Computed values

[PBEsol + transition-state theory with r²SCAN vibrations] WSi2 (I4/mmm, tetragonal), 0.2 at.% excess Si (remark: the same calculation in r2SCAN missed its lab check on diffusion in compounds; a lower path may exist; may not be converged with the cell's size): activation energy for net-transport (non-tracer) diffusion of whole formula units in the basal plane at 300 °C = 5.12 eV, base-10 logarithm of the in-plane (basal) formula-unit diffusion coefficient for net, non-tracer transport, in cm²/s, at 100 °C = -71.9, base-10 logarithm of the in-plane (basal) formula-unit diffusion coefficient for net, non-tracer transport, in cm²/s, at 300 °C = -47.8, base-10 logarithm of the in-plane (basal) formula-unit diffusion coefficient for net, non-tracer transport, in cm²/s, at 400 °C = -41.1